Q: What does r2SCAN+rVV10 give for (NH₄)₃Ta₂(NH)₃Cl₇ (Cmcm)?
A: The effective mass of electrons is 3.50 m₀.

Q: What does r2SCAN meta-GGA give for La₂Rh₄PdSb₃ (P-4m2)?
A: The Re ε_r at 633 nm wavelength is 0.22 and the imaginary part of the dielectric function at 633 nm is 16.

Task: estimate the r2SCAN meta-GGA result for LaAg₇Ga₅ (Imm2).
Answer: theoretical bandgap energy 0.00 eV

Task: estimate the r2SCAN meta-GGA result for ordered Hf₀.₇₅Zr₀.₂₅As (P3m1).
Answer: elastic stiffness C11 191 GPa, elastic stiffness C12 93.5 GPa, elastic stiffness C13 102 GPa, elastic stiffness C33 222 GPa, elastic stiffness C44 120 GPa and elastic stiffness C14 0.0 GPa

Q: What does r2SCAN meta-GGA give for Ac₂OS₂ (P2₁/c)?
A: The mean Bader atomic volume of actinium is 23.9 Å³, the mean Bader atomic volume of oxygen is 14.6 Å³ and the mean Bader atomic volume of sulfur is 31.8 Å³.

Task: estimate the r2SCAN meta-GGA result for Hf4C2S (R-3m).
Answer: D(E_F) 0.26 per eV per atom

Q: What does r2SCAN meta-GGA give for Ca3Ag2Sn4 (C2/m)?
A: The bare conduction-electron plasma energy E_p is 3.68 eV, the minimum Drude plasma frequency over polarization directions is 2.25 eV, the position of the lowest plasmon resonance is 12.18 eV, the solar energy absorption of an opaque layer is 52 %, the luminous transmittance T_lum for a 10 nm thin film is 23 % and the hyperbolic bandwidth is 0.12 eV.

Task: estimate the r2SCAN meta-GGA result for Mg2Pd3Au3 (Pmmm).
Answer: principal EFG component V_zz at the Mg site 0.23 ×10²¹ V/m², asymmetry parameter of the electric field gradient at Mg 0.76, abs(C_Q) for Mg 1.12 MHz and position of the highest-frequency peak in the magnesium NQR spectrum 0.309 MHz

Q: What does r2SCAN+rVV10 give for (NH₃OH)Cl (P2₁/c)?
A: The theoretical bandgap energy is 6.10 eV.

Task: estimate the r2SCAN+rVV10 result for Rb₃PbMg₂Cl₉ (P-3m1).
Answer: occupied Cl 3p band center relative to the valence band maximum -1.75 eV

Q: What does r2SCAN meta-GGA give for MgTi4Co5 (P4/mmm) (remark: metallic, and in good metals electrons carry most of the heat)?
A: The K/μ is 1.50, the speed of longitudinal sound waves is 6.23 km/s, the shear-wave speed c_s is 3.70 km/s, the mean sound velocity v_m is 4.09 km/s, the Debye temperature (Θ_D) is 513 K and the κ_ph,min is 1.3 W/m·K.

Task: estimate the GW (G₀W₀@r2SCAN) result for TbH2Br (R-3m) (remark: 4f levels left out).
Answer: theoretical minimum direct band gap 3.58 eV, quasi-particle pole strength at the valence band top 0.80 and QP renormalization factor Z_CBM 0.81